Q: What does RPBE//r2SCAN+rVV10 give for the reaction H(surface) + 1/2 F2(g) → F(surface) + 1/2 H2(g) on Si(100)-(2×1), with one H on each dimer atom, after replacing 5.1 H per nm² by F (1.18 nm² cell) (remark: r2SCAN+rVV10 missed its lab check on metals)?
A: The average reaction energy from zero to this coverage is -3.52 eV.

Q: What does ωB97M-V//ωB97X-D3(BJ) give for gaseous SnMe2(NMe2) (name: (dimethylamido)dimethyltin)?
A: The E(cation//cation) − E(cation//neutral) is -0.89 eV and the energy change on structural relaxation of the anion after vertical electron attachment is -0.56 eV.

Q: What does ωB97X-D3(BJ) give for gaseous AlMe(NEtMe)⁺ (singlet, cation of: (ethylmethylamido)(methyl)aluminium)?
A: The stockholder (Hirshfeld) charge on Al is 0.78 e, the sum of Hirshfeld atomic charges over the CH3 ligand is -0.01 e and the stockholder (Hirshfeld) charge on the ethyl(methyl)amido ligand is 0.23 e.

Task: estimate the ωB97M-V//ωB97X-D3(BJ) result for the gas-phase dissociation SiF3(SMe)⁻ (in loosely held pieces) → SiF2(SMe)⁻ + F (remark: not checked against measurements).
Answer: reaction energy for dissociation at 0 K 5.22 eV

Task: estimate the rev-vdW-DF2 result for a single B-for-Ti substitution 4.0 Å under the terminating Al plane of Al3Ti(110) (relaxed B position: off-site) (remark: this method missed its lab check on pure metals).
Answer: ΔE_sub (B from BH3(g) − 3/2 H2(g), Ti to Ti(s)) 2.04 eV

Q: What does r2SCAN on r2SCAN+rVV10 geometries give for a C atom (bonded to O and 2 F) of gaseous carbonyl fluoride (COF2) (isolated molecule)?
A: The ground-state q_Bader(C) is 2.43 e and the C Bader charge (core-hole state, incl. hole charge) is 1.34 e.

Q: What does DFT-HSE06 give for Si on Zr's site in HfZrO4 (P-1) (an ordered alloy)?
A: The shortest Si–O separation, defect charge +4 is 1.68 Å, the Δr(Si) from the lattice site, q = +4 is 0.57 Å, the shortest Si–O separation, defect charge +2 is 1.65 Å, the Δr(Si) from the lattice site, q = +2 is 0.65 Å, the shortest Si–O separation, defect charge 0 is 1.64 Å and the Δr(Si) from the lattice site, q = 0 is 0.53 Å.

Q: What does harmonic transition-state theory on rev-vdW-DF2 give for the reaction CH2CCCHCHC* + O* → CHCCCHCHC* + OH* on the Rh(211) surface (remark: this method missed its lab check on barriers)?
A: The log10 of the forward rate constant in s⁻¹ at 200 °C, per site at unit coverages is 2.2, the log10 of the forward rate constant in s⁻¹ at 300 °C, per site at unit coverages is 4.1, the log10 of the forward rate constant in s⁻¹ at 400 °C, per site at unit coverages is 5.5 and the log10 of the reverse reaction rate per site in s⁻¹ at unit coverages and 300 °C is 1.9.

Q: What does scalar-relativistic MP2 give for a two-atom system of uncharged Mg and Si in free space (lowest electronic state found, relative to the separated-atom limit) (remark: not checked against measurements)?
A: The interaction potential at an internuclear distance of 2.4 Å is -0.759 eV.

Q: What does DFT-r2SCAN give for interstitial H near the interface of monoclinic ZrO2(001) on amorphous SiO2 (4.7 Å into the monoclinic ZrO2 from interface 1, bonded to 1 O at charge +1, bonded to 3 Zr at charge -1) (remark: one site in one model; a metastable level in HSE06; the H stays a proton, with its electrons on the stack's own atoms; the same calculation in HSE06 missed its lab check)?
A: The CTL (+1/0) relative to the m-ZrO2 VBM is 4.11 eV and the CTL (0/-1) relative to the m-ZrO2 VBM is 2.30 eV.

Task: estimate the r2SCAN+rVV10 result for single K atom on freestanding monolayer h-BN with one N vacancy (TS for passing through the sheet).
Answer: energy required to deform the sheet 7.80 eV

Task: estimate the HSE06 ΔSCF on r2SCAN+rVV10 geometries result for a C atom (in C5HF6O2; bonded to O and 2 C; one of 2 alike) of reacted hexafluoroacetylacetone (enol) (split into C5HF6O2 (on Ga) and H (on O)) on amorphous InGaZnO4 with 6.9 OH per nm² (coverage 0.86 per nm²) (remark: not checked against measurements; one small patch, and a learned potential made the glass; the surface is metastable, as it has a lower form; other products may be lower; less sure, as electrons probably drifted into a level that the hole pulls down).
Answer: C 1s binding energy shift relative to C bonded to O and 2 C in gas-phase Hhfac (heavy-atom neighbors at 1.23, 1.43 and 1.54 Å) -1.88 eV

Q: What does ωB97M-V//ωB97X-D3(BJ) give for the gas-phase dissociation GeMe2Br⁺ → GeMe2 + Br⁺ (remark: not checked against measurements; a structure keeps a stray imaginary mode)?
A: The reaction energy for dissociation at 0 K is 7.31 eV.

Task: estimate the rev-vdW-DF2//r2SCAN+rVV10 result for the reaction AcOH → C2H3O2* + H* (by C-H scission; AcOH = acetic acid) on bare molybdenum(110) (surface cell area 1.12 nm²) (remark: not checked against measurements).
Answer: E(adsorbed products) − E(separated reactants), with the surface annealed -1.89 eV

Task: estimate the DFT-HSE06 result for interstitially incorporated oxygen in a W(001)/Hf0.5Zr0.5O2 (orthorhombic)/W(001) trilayer (N = 7.5×10¹³ cm⁻², 1.6 Å from the electrode's outermost plane at interface 2) (remark: one site in one model; only its sign was checked against measurements).
Answer: electron barrier shift (positive for an increase in effective work function) 0.01 eV

Task: estimate the ωB97X-D3(BJ) result for gaseous CF (name: carbon monofluoride).
Answer: stockholder (Hirshfeld) charge on C 0.00 e, stockholder (Hirshfeld) charge on F 0.00 e, Hirshfeld atomic spin population of carbon 0.86 and Hirshfeld atomic spin population of fluorine 0.14

Q: What does DFT-r2SCAN give for single hydrogen atom at an oxygen vacancy site in amorphous In-Ga-Zn oxide, cation ratio In:Ga:Zn = 5:1:3 (+1 charge state, H coordinated to one Ga (1.74 Å) and two In (2.25, 2.36 Å), nearest O 2.56 Å from H) (remark: a learned potential made the glass; this method's wavenumbers just missed their lab check)?
A: The top harmonic frequency among the H vibrations is 1322 1/cm and the H Bader charge is -0.54 e.

Q: What does TASK give for near-interfacial O_i defect in a SiO2/Si3N4 stack (distance to interface 1 = 0.5 Å, in a-Si3N4, CN(Si) = 2 at q = +1, CN(Si) = 2 at q = -2) (remark: one site in one model; shallow levels aren't counted; the defect moves or rebonds away from this site; its depth differs with its charge)?
A: The q(E_F = E_VBM), a-Si3N4 is 0.00 e and the defect charge state with the Fermi level at the conduction band edge of amorphous Si3N4 is -2 e.

Task: estimate the RPBE//rev-vdW-DF2 result for the reaction RuO(cymene)* → RuO* + cymene* on Ru(0001) (cymene: p-cymene) (remark: only an estimate, as no saddle converged).
Answer: activation energy from the adsorbed reactant 1.82 eV

Task: estimate the DFT-HSE06 result for a Ru atom occupying a Ga lattice site in zinc-blende GaP (spin state with total moment 0 μB for defect charge +1 and 1 μB for defect charge 0) (remark: from an extrapolated curve; such barriers missed their lab check, and real ones can be far lower).
Answer: electron capture barrier E_b (classical, CCD, initial charge state q = +1) 1.68 eV

Q: What does PBEsol ΔSCF on r2SCAN+rVV10 geometries give for a Hf atom (in a molecule with no bond to the surface; bonded to O and 11 C) of intact adsorbed Hf(MeCp)2Me(OMe) on amorphous SiO2 with 4.1 Si-CH3 per nm² (coverage 0.69 per nm²) (remark: its lab check passed, but had no case like this; one small patch, and a learned potential made the glass; its calibration, in a metal, may not carry over; less sure for a transition metal in a compound)?
A: The E_B(Hf 4f7/2) (adsorbate-free surface E_vac = 0, calibrated to one experimental line) is 19.84 eV.

Task: estimate the r2SCAN+rVV10 result for bis(cyclopentadienyl)cobalt adsorbed on bare cobalt(0001) (surface cell area 0.84 nm²) (remark: crowded by its periodic images; the adsorbed molecule has a nearly broken bond).
Answer: Δμ_z of the cell on adsorption, with z along the outward normal and positive meaning positive end outward 0.72 e Å, adsorption-induced change in work function, ΔW -1.55 eV, ZPE correction to the adsorption energy -0.12 eV and harmonic adsorption entropy at 250 °C and 1 bar -196 J/(mol K)

Q: What does transition-state theory on r2SCAN+rVV10 (no better than guessing on published processes) give for the initial uptake of ZrCl4 after the inhibitor butanethiol (100 Pa; a full layer wherever it stays) on bare TiN(100) versus amorphous SiO2 with 4.1 OH per nm² (precursor gas at 10 Pa) (remark: this method missed its lab check on sticking probabilities; first steps on ideal surfaces, not a film's selectivity; one patch of a glass that a learned potential made; the limits are for a further step that takes 1 s or no time; the slab has a lower form; this approach missed its lab check on selectivity; uptake on TiN(100) is rough)?
A: The lower-bound estimate of the decadic logarithm of the uptake-rate ratio of TiN(100) to SiO2 at 150 °C is -36.0, the lower-bound estimate of the decadic logarithm of the uptake-rate ratio of TiN(100) to SiO2 at 250 °C is -29.9, the lower-bound estimate of the decadic logarithm of the uptake-rate ratio of TiN(100) to SiO2 at 350 °C is -25.6, the upper limit of log10 of the uptake rate on TiN(100) over that on SiO2 at 150 °C is -33.3, the upper limit of log10 of the uptake rate on TiN(100) over that on SiO2 at 250 °C is -27.8 and the upper limit of log10 of the uptake rate on TiN(100) over that on SiO2 at 350 °C is -23.9.

Task: estimate the one-shot HSE06 on r2SCAN+rVV10 orbitals and geometries result for an unsupported 8-cation-layer (110) slab cleaved from ferroelectric o-ZrO2 (Pca21) (polarization along c, NH substituted for O on both surfaces, 1 per surface per 37 Å² cell) (remark: this method missed its lab check; sensitive to the arrangement of H; the k-mesh can miss a band edge).
Answer: ionisation energy from the bulk band edge (mean of both faces) 6.77 eV